Formula, Symmetry, Method, Mean Bader basin volume (Cs) [Å³], Mean Bader basin volume (Lu) [Å³], Mean Bader basin volume (Sb) [Å³], Mean Bader basin volume (O) [Å³]
trigonal Cs3LuO6Sb2, P-3m1, DFT-r2SCAN, 33.5, 12.2, 27.3, 15.8